Computed values

* α-Al₂O₃ (R3̄c), Hf replacing Al, charge -1, atom: Hf with 6 O at 2.03 to 2.22 Å, part of the defect: PBEsol ΔSCF on r²SCAN geometries (remark: such values missed their lab check, which had only other elements; the frozen core may make Hf's shifts 10 to 20% too large) core-level Hf 4f binding-energy shift (relative to Hf on Al's site at charge +1) -2.62 eV
* B-substituted wurtzite AlN (25% of all cation sites) with substitution limited to every second c-plane cation layer, stress-free, Al36B12N48 cell: PBEsol (remark: the same calculation in r2SCAN+rVV10 missed its lab check) optical permittivity perpendicular to c 4.80, optical permittivity along c 4.92
* In-Ga-Zn oxide (amorphous, 1:1:2 metal atomic ratio), O atom (bonded to 1 In and 3 Zn; 3.41 Å from the defect) at an O vacancy (charge 0; the missing O was bonded to 1 In, 1 Ga and 2 Zn; nearest metals In at 1.5 Å, Zn at 2.2 Å, Zn at 2.3 Å, Ga at 2.7 Å and Zn at 3.5 Å): r2SCAN (remark: such values missed their lab check; a learned potential made the glass) quadrupole coupling C_Q of ¹⁷O -3.67 MHz, field-gradient asymmetry η 0.73
* gaseous CH, name: methylidyne: ωB97X-D3(BJ) Hirshfeld charge on the C atom -0.03 e, Hirshfeld charge on the H atom 0.03 e, Hirshfeld spin population on the C atom 0.94, Hirshfeld spin population on the H atom 0.06
* Si-terminated MoSi₂(101̄1) slab (hexagonal bulk structure) with H₂ adsorbed: r²SCAN+rVV10//rev-vdW-DF2 (remark: the same calculation in rev-vdW-DF2 missed its lab check) adsorption energy (negative if bound) -0.05 eV
* Pt_3 on monolayer h-BN, unreacted with the surface: PBEsol (remark: the same calculation in r2SCAN+rVV10 missed its lab check) energy of the heaped or upright form less the flat-lying form -1.71 eV
* 2H-WSe₂, H in an interstitial position adjacent to H in an interstitial position, 2H polytype, at the measured lattice, charge 0, atom: Se with 3 W at 2.50 to 2.52 Å, 2.2 Å from the defect: r2SCAN Bader charge of Se (ground state) -0.54 e, change in the Bader charge of Se (from the perfect crystal) 0.00 e
* GaN, W in an interstitial position, net spin 1 μB at charge +1 and 0 μB at charge 0: HSE06 (remark: the same atoms are lower as another defect; such energies were too low in their lab check) vertical photoionization energy (electron release from charge 0) 0.98 eV, vertical emission energy if radiative (hole capture at charge 0) 2.23 eV
* H-covered Si(001)-2×1, with one P atom in the nearest like top site that isn't bonded to the site, reaction H* + H* → H2(g) (recombinative desorption) at neighbouring atoms of two dimers in one row (Si-H and Si-H), no H on P, 2.36 nm² cell: RPBE//r²SCAN+rVV10 (remark: r2SCAN+rVV10 missed its lab check on barriers) activation barrier 2.14 eV, reverse barrier (from the adsorbed products) 0.03 eV, overall barrier (largest rise from any state to a later one, desorption included) 2.14 eV
* O-deficient, Sr-doped monoclinic Hf₀.₅Zr₀.₅O₂ (P21/c), 3.12% of cation sites holding Sr and 1.56% of O sites empty for charge neutrality, clamped to the polar phase's (111) plane at 0% biaxial strain, in its own lowest orientation, one quasi-random Zr16Hf15SrO63 cell: r²SCAN+rVV10 (remark: the monoclinic phase is strongly distorted) effective coordination number of O 3.1, mean bond length of O 2.124 Å
* Pca2_1 HfO₂(001) ferroelectric capacitor with Si-terminated WSi₂(001) electrodes under short-circuit boundary conditions, 8 cation planes thick, tetragonal WSi2 strained to fit the film, abrupt single-domain model, polarization counted from cubic fluorite, planes counted from the interface that the polarization points away from: r²SCAN+rVV10 (remark: not checked against measurements) out-of-plane polar cation-anion offset in cation plane 2 0.31 Å, out-of-plane polar cation-anion offset in cation plane 3 0.32 Å, out-of-plane polar cation-anion offset in cation plane 4 0.32 Å, out-of-plane polar cation-anion offset in cation plane 5 0.33 Å, out-of-plane polar cation-anion offset in cation plane 6 0.34 Å, out-of-plane polar cation-anion offset in cation plane 7 0.35 Å
* SiMe2(NMe2)2 adsorbed on bare Ni(111), coverage 1.20 per nm², intact: r²SCAN+rVV10 (remark: this method missed its lab check) adsorption energy (negative if bound) -1.59 eV
* rutile (TiO₂), Fe replacing Ti, charge -2, spin 2, about D2h symmetry, nucleus: O with 2 Ti at 1.86 Å and 1 Fe at 2.10 Å, 2.1 Å from the atom with the most spin, mean of 4 alike: PBEsol on HSE06 geometries isotropic ¹⁷O hyperfine coupling a -9.01 MHz, axial ¹⁷O hyperfine coupling b (A∥ = a + 2b) -1.60 MHz, quadrupole coupling eQVzz/h of ¹⁷O 0.95 MHz, net spin on the atom (in its Voronoi cell) 0.054 electrons
* bare Si(100), with buckled dimers (p(2×2)), Ge atom (in GeH3; bonded to 3 H, and to Si of the surface) of reacted GeH4 (split into GeH3 (on Si) and H (on Si)), coverage 0.85 per nm²: PBEsol ΔSCF on r²SCAN+rVV10 geometries (remark: not checked against measurements; a 3p hole stands in for the 3d one; other products may be lower) core-level Ge 3d5/2 binding-energy shift (relative to Ge bonded to 4 H in gaseous GeH4) -1.84 eV
* clean Cu(111) surface, reaction [C6H4S]H* + RuO4 → [C6H4S]ORuO2(OH)* at a full inhibitor layer of benzenethiol (bound by PhSH → C6H5S* + ½ H2; 5.4 per nm²), 1.48 nm² cell, gas at 10 Pa: transition-state theory on r²SCAN+rVV10 (remark: not checked against measurements; the adsorbed precursor is ionized, so this holds only at about one per cell; with estimated vibrations) log10 of the net rate per site in s⁻¹, ignoring competing reactions (150 °C) -1.2, log10 of the net rate per site in s⁻¹, ignoring competing reactions (250 °C) -0.9, log10 of the net rate per site in s⁻¹, ignoring competing reactions (350 °C) -0.7
* hydroxyl-terminated wurtzite ZnO(0001) with bridging OH at a surface density of 5.6 nm⁻², surface O atom (bonded to Zn, and to Si of the adsorbate; 0.1 Å above the adsorbate-free surface's top heavy atom) beside the adsorbed product of the step O-H* + SiH2Cl2 → O-SiH2Cl* + HCl, coverage 0.92 per nm²: r²SCAN+rVV10 (remark: the slab has an unscreened polarization field; the product may have lower forms) bond length O-Zn 2.09 Å, bond length O-Si (to the adsorbate) 1.59 Å
* gas-phase oxygen transfer Pt(CH3)2(cod) + N2O → PtO(CH3)2(cod) + N2, cod: 1,5-cyclooctadiene: ωB97X-D3(BJ) Hirshfeld charge on the Pt in the first reactant 0.36 e, N-O distance (reacting bond in the second reactant) 1.18 Å, N-O Mayer bond order (reacting bond in the second reactant) 1.74, Hirshfeld charge on the N at the reaction site in the second reactant 0.22 e
* SiH adsorbed on Rh(111) precovered with 7.9 CO per nm², 1.01 nm² cell: RPBE//rev-vdW-DF2 (remark: the same calculation in rev-vdW-DF2 missed its lab check on clean surfaces) formation energy (against SiH4(g) and H2(g)) -0.75 eV, change in adsorption energy from the clean surface (positive if weaker) 0.65 eV
* Cl-terminated Si(001)-(2×1) with one subsurface C atom directly below the reaction site, reaction H(g) + Cl* → HCl(g) (abstraction by a radical) at a surface Si atom, 2.36 nm² cell: transition-state theory on HSE06-D3(BJ)//r²SCAN+rVV10 with a ωB97M-V cluster correction (remark: r2SCAN+rVV10 missed its lab check on barriers) log10 of the rate of crossing the barrier in s⁻¹ (from the gas at 1 Torr, per free site, 400 °C) 1.4, log10 of the rate of crossing the barrier in s⁻¹ (from the gas at 1 Torr, per free site, 600 °C) 2.4, log10 of the rate of crossing the barrier in s⁻¹ (from the gas at 1 Torr, per free site, 800 °C) 3.1, log10 of the rate of crossing the barrier in s⁻¹ (from the gas at 1 Torr, per free site, 1000 °C) 3.5
* Σ7 (321)[-111] symmetric tilt grain boundary in fluorite NiSi2: PBEsol (remark: not checked against measurements) grain boundary energy 0.964 J/m²
* P in place of one Pd atom 4.5 Å below the Pd(111) surface: rev-vdW-DF2 (remark: this method missed its lab check on pure metals) substitution energy (P taken from gaseous PH3 minus 3/2 H2, Pd returned to solid Pd) -1.28 eV
* gas-phase dissociative electron attachment e⁻ + SnMe3Br → SnMe2Br⁻ + CH3: PBE0-D3(BJ)//ωB97X-D3(BJ) (remark: not checked against measurements) thermochemical threshold energy at 0 K 0.56 eV
* M-phase (P21/c) Hf₀.₅Zr₀.₅O₂ (1̄11) film with 5 layers of metal ions and vacuum on both sides, Hf and Zr in alternate planes, with 3 H2O taken up on each face per 44 Å² cell: r²SCAN on r²SCAN+rVV10 geometries (remark: the same calculation in r2SCAN+rVV10 missed its lab check) surface energy (mean of both faces, relative to the crystal and free H2O at 0 K) -0.14 J/m2, energy change from the bare film (per H2O taken up, negative if favorable) -1.224 eV
* near-interface oxygen vacancy in a-HfO₂/a-Al₂O₃, 5.2 Å into the amorphous HfO2 from interface 2, at a site bonded to 4 Hf: HSE06 (remark: one site in one model; a metastable level; a lower structure may be missing; this method missed its lab check; includes rebonding) vertical level above valence band of amorphous HfO2 (charge +2 to +1) 5.09 eV, relaxation energy after the vertical transition (charge +2 to +1) 1.15 eV, vertical level above valence band of amorphous HfO2 (charge +1 to +2) 2.25 eV, relaxation energy after the vertical transition (charge +1 to +2) 1.68 eV, mass-weighted displacement ΔQ between the charge states (+2/+1) 12.6 amu^½ Å
* the gas-phase dissociation SiH2Br⁻ → SiH2⁻ + Br: ωB97M-V//ωB97X-D3(BJ) (remark: not checked against measurements) dissociation energy at 0 K 3.94 eV
* Cl⁻ production by DEA to gas-phase Si₂H₅Cl with Si₂H₅ as the neutral fragment, parent molecule: chlorodisilane: ωB97M-V//ωB97X-D3(BJ) (remark: not checked against measurements) thermochemical threshold energy at 0 K 0.99 eV
* the reaction Ir(acac)(CO)2* → Ir(acac)(CO)* + CO* on Si-terminated IrSi(011) (axes b < a < c), acac: acetylacetonate: rev-vdW-DF2 (remark: the saddle has no imaginary mode on a rigid slab) Ir-C distance in the transition state (breaking bond) 2.07 Å, net Bader charge on the adsorbate in the transition state -1.02 e, zero-point correction to the forward barrier -0.02 eV
* polar orthorhombic (Pca21) Hf0.5Zr0.5O2 with Ca on 3.12% of the cation sites and compensating vacancies on 1.56% of the O sites, (001) film at +3% biaxial strain, one quasi-random Zr16Hf15CaO63 cell, uniform polarization reversal with the polar and spacer layers swapping roles: r²SCAN+rVV10 mean travel of the anions relative to the cations 0.457 Å, effective charge of an anion over its travel -1.83 e
* amorphous InGaZnO₄ quenched at 270 K/ps, O atom (bonded to 2 In and 1 Ga; 3.98 Å from the defect) at interstitial H (charge -1; as H on metal; nearest metals In at 1.7 Å, Zn at 3.0 Å, Ga at 3.2 Å, Zn at 3.4 Å and Zn at 3.5 Å): r2SCAN (remark: such values missed their lab check; a learned potential made the glass; usually not the lowest form at this charge) quadrupole coupling C_Q of ¹⁷O 6.00 MHz, field-gradient asymmetry η 0.31
* the gas-phase dissociative ionization e⁻ + GaMe2(dmae) → GaMe2⁺ + dmae + 2 e⁻, dmae: 2-dimethylaminoethoxo: B2GP-PLYP-D3(BJ)//ωB97X-D3(BJ) (remark: not checked against measurements) thermochemical threshold energy at 0 K 10.80 eV
* the aqueous cleavage of the Ge-Ge bond of Ge(OGeH3)3-GeH3 (a cluster model of germanium under its native oxide) by water, 3 further explicit waters, in pure water, associative path: PBE0-D3(BJ)/SMD//B3LYP-D4 (remark: this method missed its lab check; ωB97M-V's barriers for Ge and SiGe are far above those from measured etch rates) Gibbs energy barrier at 25 °C (largest rise from the reactants or any minimum reached first) 150.2 kJ/mol, log10 of the Eyring rate per bond in s⁻¹ (25 °C, in pure water) -13.5
* amorphous In-Ga-Zn oxide (In:Ga:Zn = 5:1:3), defect-free: r2SCAN (remark: such values missed their lab check, which had only other elements; a learned potential made the glass) mean size of the quadrupole coupling C_Q of ¹¹⁵In (mean over 4 quenched samples) 195 MHz, mean size of the quadrupole coupling C_Q of ¹¹⁵In (lowest of 4 quenched samples) 178 MHz, mean size of the quadrupole coupling C_Q of ¹¹⁵In (highest of 4 quenched samples) 207 MHz, scatter (1σ) of the mean size of the quadrupole coupling C_Q of ¹¹⁵In (over 4 quenched samples) 12 MHz